Formula; Space group; System; Method; Remark; Result
the aqueous cleavage of the Ge-O bond of GeH3-OH by water; -; 3 further explicit waters, in pure water, associative path; PBE0-D3(BJ)/SMD//B3LYP-D4; "this method missed its lab check; in ωB97M-V/SMD it lies below a neighboring minimum, so is no barrier from that side"; relative Gibbs free energy of TS1 (Ge-O bond forming and 2 H transfers, 25 °C, separated reactants set to zero) 86.4 kJ/mol
a-InGaZnO (In:Ga:Zn = 2:3:1); -; "O atom (bonded to 2 Ga and 2 Zn; to 2 Ga and 1 Zn without the defect; 2.54 Å from the defect) at interstitial H (charge -1; as H on metal; nearest metals Ga at 1.5 Å, Ga at 2.5 Å, Ga at 2.7 Å, In at 2.9 Å and In at 3.2 Å)"; LAK on r2SCAN geometries; "such values missed their lab check; a learned potential made the glass; usually not the lowest form at this charge"; ¹⁷O C_Q -4.38 MHz
adsorbate-free Re(0001) surface; -; ordered monolayer of the carboxylic acid C5H10O2 (R-COOH → RCOO* + ½ H2, R = butyl), areal density 4.36 nm⁻², 2-molecule supercell; rev-vdW-DF2; "this kind of calculation missed its lab check; such tilts were far too large"; average tail tilt angle from the surface normal 55 °
reaction RuCp2* → Ru(Cp)* + (Cp)* on Ru(10-15) precovered with 8.9 NH per nm²; -; lateral cell area: 1.69 nm²; harmonic transition-state theory on r2SCAN+rVV10//rev-vdW-DF2; "the same calculation in rev-vdW-DF2 missed its lab check on clean surfaces' barriers; may be too fast, as any rise to the separated fragments isn't counted"; "log10(k1/s⁻¹), forward step, T = 200 °C -1.8; log10(k1/s⁻¹), forward step, T = 300 °C 0.5; log10(k1/s⁻¹), forward step, T = 400 °C 2.1; base-10 logarithm of the reaction probability per incident gas molecule at 300 °C, if not blocked by the layer -7.4"
adsorbate-free Ni(111) surface; -; ordered monolayer of the thiol C6HF5S (R-SH → RS* + ½ H2, R = pentafluorophenyl), areal density 3.85 nm⁻², 2-molecule supercell; r2SCAN+rVV10 on rev-vdW-DF2 geometries; not checked against measurements; "energy change per molecule on reaction of the gas with the uncoated surface (negative if energy is released) -2.18 eV; work function Φ of the uncoated substrate 5.01 eV"
gas-phase dissociative electron attachment e⁻ + Ti(tBu)(OMe)3 → Ti(tBu)(OMe)2⁻ (rearranged) + OCH3; -; -; ωB97M-V//ωB97X-D3(BJ); "not checked against measurements; a ground state's spin is unsure"; thermodynamic threshold (T = 0 K) 4.03 eV
amorphous Ga-Zn oxide (Ga:Zn = 2:1); -; "O atom (bonded to 2 Ga and 2 Zn; 2.95 Å from the defect) at interstitial H (charge -1; as H on metal; nearest metals Ga at 1.5 Å, Zn at 2.4 Å, Ga at 2.5 Å, Ga at 2.9 Å and Ga at 3.3 Å)"; r2SCAN; "not checked against measurements; a learned potential made the glass; usually not the lowest form at this charge; without the cell's charged background, about 0.2 eV higher per unit of positive charge; with the core hole its sign may differ"; "O 1s binding energy shift in the initial-state approximation, relative to the O mean in the pristine film -0.29 eV; initial-state O 1s core-level shift (CLS) from the same atom's binding energy in the pristine structure 0.10 eV"
Mg₃CdTe₄; P4̄3m; Nb_Mg defect, atomically ordered alloy; HSE06; -; "d_min(Nb–Te), q = +2 2.69 Å; Δr(Nb) from the lattice site, q = +2 0.01 Å; d_min(Nb–Te), q = +1 2.75 Å; Δr(Nb) from the lattice site, q = +1 0.01 Å; d_min(Nb–Te), q = 0 2.80 Å; Δr(Nb) from the lattice site, q = 0 0.15 Å"
the first transition state in the aqueous cleavage of the Si-O bond of Si(OH)F2-OSiH3 (a cluster model of SiO2) by OH⁻; -; "1 further explicit water, etchant at 1 mol/L, associative path; at this point: Si-O forms and 2 H transfers"; ωB97M-V/SMD//B3LYP-D4; -; "Wiberg bond order between the central Si and the leaving O 0.68; net atomic charge of the silicon centre from intrinsic atomic orbitals 1.96 e; charge of the departing O atom in the intrinsic atomic orbital basis -1.03 e; Wiberg bond index of the forming Si–O bond 0.27"
HfO₂:(Al,H) in the polar Pca2₁ phase, 6.25% cation-site Al and 3.12% anion-site H; -; cell and ions relaxed to zero stress, single Hf₃₀Al₂O₆₂H₂ SQS cell, single-domain state, 1 along the long axis, 3 along P measured from the fluorite phase; LDA; not checked against measurements; "piezoelectric coefficient e33 -1.80 C m⁻²; piezoelectric coefficient e31 -1.59 C m⁻²; piezoelectric coefficient e32 -1.57 C m⁻²; piezoelectric coefficient e15 -0.26 C m⁻²; piezoelectric coefficient e24 0.71 C m⁻²"
interstitial H atom near the interface of HfO₂ with GaAs(110); -; 1.9 Å into the GaAs from interface 2, the lower (110) face of GaAs against HfO2, bonded to 1 As + 1 Ga at charge +1, bonded to 1 Ga at charge -1, Fermi level at the VBM of GaAs, against H2 molecules; HSE06; "one site in one model; not checked against measurements"; E_f (q = 0) 1.83 eV
indium zinc oxide (amorphous, 2 In per 1 Zn); -; O atom (bonded to 3 In at 2.02 to 2.07 Å), pristine structure from quench run 6; r2SCAN with semicore states; "such values missed their lab check; a learned potential made the glass"; ¹⁷O C_Q 5.07 MHz
indium zinc oxide (amorphous, 5 In per 1 Zn); -; O atom (bonded to 4 In at 2.06 to 2.63 Å), pristine structure from quench run 3; r2SCAN with semicore states; "such values missed their lab check; a learned potential made the glass"; ¹⁷O C_Q 1.64 MHz
gaseous SiHF2I; -; name: difluoroiodosilane; binary-encounter-Bethe (BEB) theory on G0W0 levels//ωB97X-D3(BJ); not checked against measurements; "total EI cross section (12 eV) 0.428 Å²; total EI cross section (15 eV) 1.60 Å²; total EI cross section (20 eV) 3.66 Å²; total EI cross section (30 eV) 6.83 Å²; total EI cross section (50 eV) 9.30 Å²; total EI cross section (70 eV) 9.84 Å²"
2H-AlN; -; Y_Al-Nᵢ pair, lowest-energy structure taken separately for each charge; r2SCAN; not checked against measurements; "lowest eigenvalue of the elastic dipole tensor in charge state +1, with the Fermi level at the VBM (positive for lattice expansion) 25.1 eV; intermediate principal component of the defect elastic dipole in charge state +1, Fermi energy at the valence-band maximum, positive for a defect that expands the host 28.9 eV; maximum eigenvalue of the elastic dipole tensor Pij for q = +1 and EF = E_VBM (positive = expansive) 36.1 eV"
α-quartz SiO₂; P3₂21; V_O-V_O pair, net magnetization 0 μB (q = 0), 1 μB (q = -1), metastable geometry for q = 0; HISS; this method missed its lab check; "(0/−) acceptor level above the valence band 7.69 eV; (0/−) acceptor level below the conduction band 1.28 eV"